compound  symmetry  theory  remark  formation energy per atom [eV atom⁻¹]
TaNb2C3  P4/nmm  DFT-PBEsol  -  -0.65
monoclinic CdVBr4  C2/m  r2SCAN+rVV10  doubtful: it includes the strain energy of another functional's geometry  -1.36
tetragonal NiCaGeH  P4/nmm  DFT (r2SCAN)  -  -0.57
orthorhombic CuAuAgSbS4  P222  hybrid DFT (HSE06)  -  0.02
tetragonal Ti2W5Ta  I4/mmm  DFT (r2SCAN)  -  -0.01
orthorhombic CuYBaSe3  Cmcm  PET-MAD-S 1.6 (machine-learned potential)  -  -1.87
trigonal HgPbS2  P3m1  rev-vdW-DF2  -  -0.32
TiZrSb  I4mm  DFT-PBEsol  -  -0.52